Simulation summary

With phonons alone in r2SCAN, at 300 K, we obtain for YB2C2 [P4/mbm] a mean free path of electrons at 300 K in r2SCAN, with any correction for spin-orbit coupling of 9.9 nm and a phonon-limited resistivity at 300 K in r2SCAN, with any correction for spin-orbit coupling of 16.88 μΩ cm. With the Boltzmann equation for a metal (on r2SCAN's electron-phonon coupling, with PBEsol's spin-orbit correction), we obtain for Ti2MoAu [P4/mmm] a mean free path of electrons at 300 K in r2SCAN, with any correction for spin-orbit coupling of 3.6 nm, a phonon-limited resistivity at 300 K in r2SCAN, with any correction for spin-orbit coupling of 35.74 μΩ cm, a resistivity at 300 K of a square wire 8 nm wide in r2SCAN, with any correction for spin-orbit coupling of 44.0 μΩ cm, a Drude lifetime of the electrons at 300 K in r2SCAN, with any correction for spin-orbit coupling of 8.2 fs, a ratio of the highest to the lowest resistivity by direction in r2SCAN, with any correction for spin-orbit coupling of 1.03 and a phonon-limited resistivity at 300 K along the best direction in r2SCAN, with any correction for spin-orbit coupling of 35.34 μΩ cm. Calculations on Sc6Se5 [C2/m] with phonons alone in r2SCAN, at 300 K yield a mean free path of electrons at 300 K in r2SCAN, with any correction for spin-orbit coupling of 2.9 nm and a phonon-limited resistivity at 300 K in r2SCAN, with any correction for spin-orbit coupling of 113.30 μΩ cm. Calculations on Sc4GeSe3 [I4/mmm] with phonons alone in r2SCAN, at 300 K yield a mean free path of electrons at 300 K in r2SCAN, with any correction for spin-orbit coupling of 7.1 nm and a phonon-limited resistivity at 300 K of 24.15 μΩ cm. Calculations on Ta6Mo5Ir [Immm] with the Boltzmann equation for a metal (on r2SCAN's electron-phonon coupling, with PBEsol's spin-orbit correction) yield a mean free path of electrons at 300 K in r2SCAN, with any correction for spin-orbit coupling of 12.3 nm, a phonon-limited resistivity at 300 K in r2SCAN, with any correction for spin-orbit coupling of 10.24 μΩ cm, a resistivity at 300 K of a square wire 8 nm wide in r2SCAN, with any correction for spin-orbit coupling of 19.8 μΩ cm, a Drude lifetime of the electrons at 300 K of 17.4 fs, a ratio of the highest to the lowest resistivity by direction in r2SCAN, with any correction for spin-orbit coupling of 1.33 and a phonon-limited resistivity at 300 K along the best direction in r2SCAN, with any correction for spin-orbit coupling of 8.83 μΩ cm. Calculations on Y3SnN2 [P6_3/mmc] with the Boltzmann equation for a metal (on r2SCAN's electron-phonon coupling, with PBEsol's spin-orbit correction) yield a mean free path of electrons at 300 K in r2SCAN, with any correction for spin-orbit coupling of 10.4 nm, a phonon-limited resistivity at 300 K of 27.57 μΩ cm, a resistivity at 300 K of a square wire 8 nm wide in r2SCAN, with any correction for spin-orbit coupling of 35.2 μΩ cm, a Drude lifetime of the electrons at 300 K in r2SCAN, with any correction for spin-orbit coupling of 14.2 fs, a ratio of the highest to the lowest resistivity by direction in r2SCAN, with any correction for spin-orbit coupling of 7.94 and a phonon-limited resistivity at 300 K along the best direction in r2SCAN, with any correction for spin-orbit coupling of 19.54 μΩ cm. With phonons alone in r2SCAN, at 300 K, we obtain for Sc10Al4O3 [I4/mmm] a mean free path of electrons at 300 K in r2SCAN, with any correction for spin-orbit coupling of 3.7 nm and a phonon-limited resistivity at 300 K of 81.10 μΩ cm. With phonons alone in r2SCAN, at 300 K, we obtain for alpha-MoSi2 [I4/mmm] a mean free path of electrons at 300 K in r2SCAN, with any correction for spin-orbit coupling of 42.1 nm and a phonon-limited resistivity at 300 K of 14.59 μΩ cm. In the lab, it shows a resistivity of 21.5 μΩ cm (C11b, 298 K). Calculations on La4GeTe3 [Cmmm] with the Boltzmann equation for a metal (on r2SCAN's electron-phonon coupling, with PBEsol's spin-orbit correction) yield a mean free path of electrons at 300 K in r2SCAN, with any correction for spin-orbit coupling of 7.9 nm, a phonon-limited resistivity at 300 K of 37.06 μΩ cm, a resistivity at 300 K of a square wire 8 nm wide in r2SCAN, with any correction for spin-orbit coupling of 58.2 μΩ cm, a Drude lifetime of the electrons at 300 K in r2SCAN, with any correction for spin-orbit coupling of 14.0 fs, a ratio of the highest to the lowest resistivity by direction in r2SCAN, with any correction for spin-orbit coupling of 1.06 and a phonon-limited resistivity at 300 K along the best direction in r2SCAN, with any correction for spin-orbit coupling of 35.97 μΩ cm. Calculations on ZrVSi [P4/nmm] with phonons alone in r2SCAN, at 300 K yield a mean free path of electrons at 300 K in r2SCAN, with any correction for spin-orbit coupling of 9.7 nm and a phonon-limited resistivity at 300 K of 17.81 μΩ cm. With phonons alone in r2SCAN, at 300 K, we obtain for Zr4InN [P2/m] a mean free path of electrons at 300 K in r2SCAN, with any correction for spin-orbit coupling of 3.4 nm and a phonon-limited resistivity at 300 K of 85.24 μΩ cm. With phonons alone in r2SCAN, at 300 K, we obtain for YMg4Pd [Pmma] a mean free path of electrons at 300 K in r2SCAN, with any correction for spin-orbit coupling of 7.8 nm and a phonon-limited resistivity at 300 K of 22.89 μΩ cm.